Calculated properties

With r²SCAN+SOC, we obtain for the Zr₂PtPdGa₂ (112̄0) surface in P6̄m2, No. 187 (8.9 Å film) a DOS near EF (about ±0.2 eV) of 0.765 states/eV per atom.

With PBEsol, we obtain for the BaCa₂Mg (110) surface in P4mm, No. 99 (5.8 Å film) (remark: doubtful) a DOS near EF (about ±0.2 eV) of 1.180 states/eV per atom.